Calculated properties

When the (110) surface of IrRhZnSi [F-43m] (10.4 Å film) is calculated with BEEF-vdW, the calculated band gap is 0.00 eV.
We ran GGA-PBEsol on a (110) slab of tetragonal AlRu2Si [P4/mmm, tetragonal] (slab thickness = 8.3 Å) and found that its calculated band gap is 0.00 eV.
Experimentally, V (Im-3m) has a band gap of 0 eV (a metal, no gap). We ran HSE12 on V [Im-3m] and found that its calculated band gap is 0.00 eV.
When a (111) film of Fr2PtI6 (about 13 Å thick (on the ordered crystal's own axes)) is calculated with mBEEF, the calculated band gap is 1.22 eV.
When Ta4Rh5In [P4/mmm] is calculated with HSE12s, the calculated band gap is 0.00 eV.
When a freestanding sheet of rhombohedral titanium(II) chloride [R3m, rhombohedral] (3 ML) is calculated with DFT-LDA, the calculated band gap is 0.85 eV.
When tetragonal As2KORbSc2 [I4mm, tetragonal] is calculated with r2SCAN+D3(BJ)-ATM, the calculated band gap is 0.18 eV.
When a (11-20) slab of trigonal Au2CoCuSn4 [P3m1, trigonal] (slab thickness = 10.3 Å) is calculated with HSE, the calculated band gap is 0.00 eV.